r2SCAN+rVV10 run on clean amorphous InGaZnO4 surface, surface O atom (bonded to Ga, and to Si of the adsorbate; 0.3 Å below the adsorbate-free surface's top heavy atom) beside reacted SiHCl3 (split into Cl2HSi (on O and Zn) and Cl (on Ga)), surface concentration Γ = 0.86 nm⁻² (remark: one small patch, and a learned potential made the glass; other products may be lower) finished: bond length O-Ga = 1.81 Å, bond length O-Si (to the adsorbate) = 1.59 Å